compound  symmetry  case  measured  theory  remark  result
DyGaSn  P6_3/mmc, hexagonal  (11-21) facet  -  r2SCAN  -  surface energy 0.63 J/m2
CdScTe  P4/nmm, tetragonal  start: r²SCAN  -  G₀W₀@r²SCAN  -  lifetime of electrons at 2 eV by G0W0 1.9 fs; inelastic mean free path of electrons at 2 eV by G0W0 0.5 nm; lifetime of holes at 2 eV by G0W0 7.2 fs; inelastic mean free path of holes at 2 eV by G0W0 3.5 nm; inelastic mean free path of electrons at 5 eV by G0W0 0.5 nm
AlBO3  P21/c  gap: HSE06, wavelength: 455, thickness: 500  -  an independent-particle absorption spectrum (r²SCAN, shifted to HSE06's gap)  -  theoretical height of the onset of absorption above the band gap 0.62 eV; refractive index at 455 nm 1.71; birefringence at 455 nm 0.024
SOF2  P2_1/c, monoclinic  (10-1) facet  -  r²SCAN+rVV10  -  surface energy 0.16 J/m2
Cs8Te  I4/m, tetragonal  (100) facet  -  r2SCAN  perhaps lowered by a distortion  surface energy 0.07 J/m2
Ac2Cu2O5  Pbam, orthorhombic  -  -  r²SCAN+U  -  volume 13.5 Å³/atom
HgBeSe2  I-42d, tetragonal  temperature: 300  -  Boltzmann equation in r²SCAN  -  mean lattice thermal conductivity in r2SCAN at 300 K 1.5 W/(m K); lattice thermal conductivity in its worst direction at 300 K by the Boltzmann equation in r2SCAN 1.42 W/(m K); ratio of the best direction's lattice thermal conductivity to the worst's at 300 K by the Boltzmann equation in r2SCAN 1.09; mean width of the phonons, as a share of their frequency, at 300 K by the Boltzmann equation in r2SCAN 3.20 %; share of the lattice thermal conductivity that is tunnelling between modes at 300 K by the Boltzmann equation in r2SCAN 8.37 %
LiCuTe  F-43m, cubic  (110) facet  -  r2SCAN  -  surface energy 0.54 J/m2
Pt2SnS6  P-3m1  -  -  r²SCAN+rVV10  -  net moment 0.00 μB/atom
cubic PbZrO3  -  -  PbZrO3 (Pbam): refractive index = 2.2 (at 589 nm, greatest principal value)  r²SCANh, of the electrons alone, at long wavelengths  -  birefringence 0.000; refractive index 2.409
Mg2Ti2KrF14  P-1, triclinic  -  -  Slack's formula on r²SCAN's elastic constants  -  lattice thermal conductivity at 300 K by Slack's formula 1.7 W/(m K)
ordered Sn0.8Si0.2Te  P1, triclinic  -  -  r²SCAN+rVV10  -  density 6.13 g/cm³; energy above competing phases 86 meV/atom; cohesive energy 3.28 eV/atom
Sc2MgB2O2  R-3m, rhombohedral  -  -  r2SCAN  -  net moment 0.00 μB/atom
CaHg2Sb2  I4_1/amd, tetragonal  -  -  r2SCAN  -  density 6.99 g/cm³; energy above competing phases 57 meV/atom; cohesive energy 2.01 eV/atom
Li4CrVO6  C2  -  -  r²SCAN+U  -  bulk modulus 132 GPa
Rb2PdGe2S6  Immm, orthorhombic  -  -  HSE06  -  theoretical least direct gap 2.64 eV; theoretical band gap with spin-orbit coupling 2.54 eV
LiGaNbN3  P2_1, monoclinic  -  -  r2SCAN  -  shear modulus 60 GPa; Young's modulus 152 GPa
CuSbTeSe  Pnma  temperature: 300  -  Boltzmann equation in r²SCAN+rVV10  -  mean lattice thermal conductivity at 300 K by the Boltzmann equation in r2SCAN 1.79 W/(m K); lattice thermal conductivity in its worst direction at 300 K by the Boltzmann equation in r2SCAN 1.00 W/(m K); ratio of the best direction's lattice thermal conductivity to the worst's at 300 K by the Boltzmann equation in r2SCAN 2.40; mean width of the phonons, as a share of their frequency, at 300 K by the Boltzmann equation in r2SCAN 3.84 %; share of the lattice thermal conductivity that is tunnelling between modes at 300 K by the Boltzmann equation in r2SCAN 5.81 %
Fe3Co2Ir3  R-3m, rhombohedral  (11-20) facet  -  r2SCAN  -  surface energy 2.36 J/m2
NiZnSi  P4/nmm, tetragonal  -  -  r²SCAN with the coupling to phonons  -  Sommerfeld coefficient γ in r2SCAN 3.88 mJ/(mol K²)
HfTe4  P2_1/m, monoclinic  -  -  HSE06 with spin-orbit coupling  -  band gap by HSE06 with spin-orbit coupling 0.32 eV; inversion energy by HSE06 (negative if inverted) 0.40 eV; topological band gap by HSE06 0.00 eV
BaPt2Au  R-3m, rhombohedral  -  -  r²SCAN, intrinsic part, bands filled at 300 K  -  spin Hall conductivity in r2SCAN 351 ħ/e S/cm; spin Hall conductivity in r2SCAN with the spin along its own flow 445 ħ/e S/cm
SbAs3O6  P2_1, monoclinic  -  -  r2SCAN  -  density 4.40 g/cm³; energy above competing phases 1 meV/atom; cohesive energy 4.13 eV/atom
Ba3La(BO3)3  R-3, rhombohedral  temperature: 300  -  HSE06  -  lattice thermal conductivity along c at 300 K by the Boltzmann equation in HSE06 0.89 W/(m K)